Simulation summary

r2SCAN run on monoclinic Pd2OF2 [C2/c] finished: density = 6.60 g/cm³, cohesive energy = 3.62 eV/atom
r2SCAN run on tetragonal Ni2SeS [P-4m2] finished: net magnetic moment = 0.0 μB/atom
r²SCAN+rVV10 run on tetragonal K2Na3Te3 [I4/m] finished: density = 3.49 g/cm³, energy above competing phases = 40 meV/atom, cohesive energy = 2.68 eV/atom
r2SCAN run on orthorhombic CsYHgTe3 [Cmcm] finished: formation energy = -1.2 eV/atom